Computed values

Calculations on the reaction Al(hfac)3* → Al vacancy + Al(hfac)3(g) at a top Al atom (originally bonded to 5 F) on α-AlF3 (11-20) (in-plane supercell area: 1.39 nm2) with RPBE//r2SCAN+rVV10 (remark: not checked against measurements; a state may be metastable) yield an energy cost of releasing the etch product from the surface into the gas phase of -2.41 eV.

With r2SCAN+rVV10, we obtain for a surface Ir atom (bonded to 9 Ir, and to F of the adsorbate; level with the adsorbate-free surface's top heavy atom; one of 2 alike) beside reacted F2 (split into 2 × F (on Ir)) on bare Ir(111) (coverage 0.98 per nm²) (remark: other products may be lower) a minimum bond distance r_min(Ir–Ir) of 2.68 Å, a longest Ir–Ir bond length of 2.77 Å and an Ir–F bond length to the adsorbate of 1.93 Å.

With scalar-relativistic CCSD(T), we obtain for an isolated Ar⁰–Ta⁰ atom pair (lowest electronic state found, classical scattering, repulsive part of the potential, vs. center-of-mass energy) (remark: not checked against measurements) a MTCS at 100 eV of 4.33 Å², a MTCS at 300 eV of 2.62 Å² and a MTCS at 1000 eV of 1.39 Å².

With ωB97M-V/SMD//B3LYP-D4, we obtain for the first transition state in the aqueous cleavage of the Si-O bond of Si(NH2)3-OSiH3 (a cluster model of silicon oxynitride) by H3PO4 (3 further explicit waters, etchant at 1 mol/L, associative path; at this point: Si-O forms) a Wiberg bond index of the Si–O bond to the leaving group of 0.67, an IAO-derived charge of the silicon center of 1.79 e, an IAO-derived partial atomic charge on the O being displaced of -1.02 e and a Wiberg bond index (WBI) for the incipient Si–O bond of 0.19.